Simulation summary

Compound	Symmetry	Case	Method	Remark	Strain perpendicular to the (001) plane [%]
In2AlP2Sb	I-4m2	+0.75% biaxial strain in the (001) plane	DFT (PBE)	-	-0.807
Sr3Co2O5Cl2	I4/mmm	-1% biaxial strain in the (001) plane	DFT (PBEsol)	-	1.583
BaMnSb2	I4/mmm	+1% biaxial strain in the (001) plane	DFT (PBEsol)	-	-0.968
rubidium potassium manganese fluoride (RbK2Mn2F7)	I4/mmm	(001)-plane biaxial strain: +1%	DFT (PBE)	not the ground state	-0.809
Hf3VCN3	I4mm	(001)-plane biaxial strain: -1%	DFT (PBE)	doubtful	0.566
barium tin sulfide (Ba3SnS5)	I4/mcm	(001)-plane biaxial strain: +3%	DFT (PBEsol)	-	-2.738
hafnium vanadium hydride (HfV2H4)	I41/a	(001)-plane biaxial strain: -0.5%	r2SCAN meta-GGA	-	0.557
Pb3S2Se	I4/mmm	(001)-plane biaxial strain: -0.5%	DFT (PBEsol)	-	0.099
ordered Mg0.2Zn0.8O	I-4	(001)-plane biaxial strain: +2%	DFT (PBEsol)	-	-3.181
ordered Hf0.5Zr0.25Ti0.25O2	P-42m	(001)-plane biaxial strain: -1.5%	DFT (PBE)	-	1.311
Pd-Au-Pb compound PdAuPb4	I422	(001)-plane biaxial strain: +2.4%	r2SCAN meta-GGA	-	-2.749
ordered W0.5Mo0.5O3	P4cc	(001)-plane biaxial strain: -2.25%	r2SCAN meta-GGA	-	1.402
rutile VO2	P42/mnm	-2.4% biaxial strain in the (001) plane	DFT (PBE)	-	1.804
Mo2N	I41/amd	-1.5% biaxial strain in the (001) plane	DFT (PBEsol)	-	1.517
SrCu2Sb2	P4/nmm	+1% biaxial strain in the (001) plane	r2SCAN meta-GGA	-	-1.040
ordered SrZr0.5Ti0.5O3	I4/m	(001)-plane biaxial strain: +1.5%	DFT (PBE)	-	-0.890
ordered Mg0.5Zn0.5O	P-4m2	(001)-plane biaxial strain: +1%	DFT (PBE)	-	-1.545
potassium cadmium antimonide (KCdSb)	P4/nmm	(001)-plane biaxial strain: +1%	DFT (PBEsol)	-	-0.781
barium titanium niobium oxide (Ba2TiNbO6)	P4/mmm	(001)-plane biaxial strain: +2%	DFT (PBE)	-	-1.208
Mg-La compound Mg7La	P4/mmm	(001)-plane biaxial strain: -2%	DFT (PBEsol)	-	2.320
niobium phosphide	I41md	(001)-plane biaxial strain: -2%	DFT (PBEsol)	-	2.131
hafnium zirconium niobium oxide (Hf2ZrNbO8)	P-4m2	(001)-plane biaxial strain: +2.4%	DFT (PBEsol)	-	-0.956
ordered Na0.5Li0.5Cl	P4/mmm	(001)-plane biaxial strain: -3%	DFT (PBE)	-	1.943
Ti-Nb-Co compound TiNb3Co8	P-4m2	(001)-plane biaxial strain: -0.5%	DFT (PBE)	-	0.475
anatase titanium dioxide	I41/amd	(001)-plane biaxial strain: +1.2%	DFT (PBE)	-	-1.684
AgBiGe2P4	I-4	(001)-plane biaxial strain: -1%	DFT (PBE)	-	1.620
ditungsten boride	I4/mcm	(001)-plane biaxial strain: -3%	DFT (PBE)	-	3.077
sodium potassium nickel fluoride (NaKNiF4)	I4mm	(001)-plane biaxial strain: -2.4%	DFT (PBEsol)	-	1.528
Ca6SnGeO2	P4/mmm	+2.4% biaxial strain in the (001) plane	DFT (PBEsol)	-	-1.052
cesium copper titanium selenide (Cs2Cu2TiSe4)	P42/mcm	(001)-plane biaxial strain: -2%	DFT (PBEsol)	-	1.808
ordered ScTa0.5Nb0.5O4	I-4	(001)-plane biaxial strain: -1%	r2SCAN meta-GGA	-	0.601
gallium aluminum phosphide (Ga2AlP3)	I-4m2	(001)-plane biaxial strain: +1.5%	DFT (PBEsol)	-	-1.430